Simulation summary

When SiH<sub>2</sub>(a) → SiH(a) + H(a) on the Mo(110) facet is calculated with RPBE//rev-vdW-DF2, the activation energy (E<sub>a</sub>) relative to the adsorbed reactant state is 0.16 eV. When the surface dissociation step AlCl₄* + * → AlCl₃* + Cl* on Al/Co-terminated CoAl(110) is calculated with RPBE//rev-vdW-DF2 (remark: a bond is so stretched that an adsorbate may be little more than its pieces; the barrier may be too low, as DFT didn't follow the whole path), the activation energy (E<sub>a</sub>) relative to the adsorbed reactant state is 0.42 eV. When the reaction RuF2* → RuF* + F* on Ru(0001) is calculated with optB88-vdW//rev-vdW-DF2 (remark: the same calculation in rev-vdW-DF2 missed its lab check), the activation energy (E<sub>a</sub>) relative to the adsorbed reactant state is 0.15 eV. When the reaction MoOBr2* → MoBr2* + O* on Mo/N-terminated β-Mo2N(001) is calculated with rev-vdW-DF2 (remark: this method missed its lab check), the activation energy (E<sub>a</sub>) relative to the adsorbed reactant state is 0.83 eV. We ran rev-vdW-DF2 on the reaction CH3N(CH3)CH2CHN(CH3)CH3* → CH3N(CH3)CH2CH* + N(CH3)2* on Si-terminated CoSi2(111) (remark: this method missed its lab check) and found that its activation energy (E<sub>a</sub>) relative to the adsorbed reactant state is 0.61 eV. We ran rev-vdW-DF2 on the reaction AlCpI* → AlI* + (Cp)* on Al/Ir-terminated IrAl(110) (remark: this method missed its lab check; DFT didn't follow the whole path) and found that its activation energy (E<sub>a</sub>) relative to the adsorbed reactant state is 0.89 eV. When splitting of Al(CH₃)Cl₂* into AlCl₂* + CH₃* on the mixed aluminum/nickel-terminated NiAl(110) surface is calculated with RPBE//rev-vdW-DF2, the activation energy (E<sub>a</sub>) relative to the adsorbed reactant state is 0.75 eV and the energy of the activated complex relative to the reactant in the gas phase is 0.12 eV. We ran RPBE//rev-vdW-DF2 on the reaction AlHF* → AlH* + F* on Al-terminated γ-TiAl(110) and found that its activation energy (E<sub>a</sub>) relative to the adsorbed reactant state is 0.46 eV. We ran optB88-vdW//rev-vdW-DF2 on the dissociation step *Rh(C<sub>2</sub>H<sub>5</sub>)F<sub>3</sub> → *RhF<sub>3</sub> + *C<sub>2</sub>H<sub>5</sub> on the (110) facet of RhAl terminated by both Al and Rh (remark: the same calculation in rev-vdW-DF2 missed its lab check; the top lies below the separated reactants or products) and found that its activation energy (E<sub>a</sub>) relative to the adsorbed reactant state is 1.25 eV. We ran optB88-vdW//rev-vdW-DF2 on the dissociation of adsorbed HCO into adsorbed CH and O on Co/Si-terminated CoSi(100) at a preadsorbed Si coverage of 13.7 nm⁻² (slab cell with a surface area of 1.17 nm²) (remark: the same calculation in rev-vdW-DF2 missed its lab check on clean surfaces' barriers; the surface itself rearranges; the barrier may be far too high, as the path may not begin at the reactant's lowest pose) and found that its activation energy (E<sub>a</sub>) relative to the adsorbed reactant state is 1.19 eV. We ran rev-vdW-DF2 on the reaction BHCl2* → BHCl* + Cl* on Rh(211) (remark: this method missed its lab check) and found that its activation energy (E<sub>a</sub>) relative to the adsorbed reactant state is 0.17 eV and its energy of the activated complex relative to the reactant in the gas phase is -1.90 eV. We ran RPBE//rev-vdW-DF2 on SiBrCl<sub>3</sub>_ads → SiCl<sub>3</sub>_ads + Br_ads on silicon-terminated Mo<sub>3</sub>Si(110) (remark: an adsorbed state has a lower form, perhaps behind a barrier; DFT didn't follow the whole path; the reactant is unbound in this method, so this means little) and found that its activation energy (E<sub>a</sub>) relative to the adsorbed reactant state is 0.44 eV.